First-principles data

| Compound | Case | Functional | Remark | ¹⁷O quadrupolar coupling constant C_Q [MHz] |
|---|---|---|---|---|
| low-density a-InGaZnO4 model with ρ = 5.53 g·cm⁻³ | O atom (bonded to 2 Ga and 1 Zn; 3.93 Å from the defect) at interstitial H (charge +1; as a hydroxyl; nearest metals Ga at 2.3 Å, Ga at 2.3 Å, Zn at 2.5 Å, In at 2.9 Å and In at 3.0 Å) | LAK on r²SCAN geometries | such values missed their lab check; a learned potential made the glass; includes a lasting rearrangement of the glass | 4.11 |